Computed values

## clean (0001) surface of ruthenium in comparison with amorphous SiO2 bearing 4.1 OH per square nanometer, initial uptake of bis(ethylcyclopentadienyl)ruthenium after the inhibitor 2,2,6,6-tetramethyl-3,5-heptanedione (enol) (100 Pa; a full layer wherever it stays), precursor at 10 Pa
transition-state theory on r2SCAN+rVV10 (no better than guessing on published processes) results
remark: this method missed its lab check on sticking probabilities; first steps on ideal surfaces, not a film's selectivity; one patch of a glass that a learned potential made; the slab has a lower form; this approach missed its lab check on selectivity; uptake on Ru(0001) is rough; uptake on SiO2 may be too low
base-10 logarithm of the uptake rate on Ru(0001) relative to SiO2 at 250 °C: 19.3
base-10 logarithm of the uptake rate on Ru(0001) relative to SiO2 at 350 °C: 16.1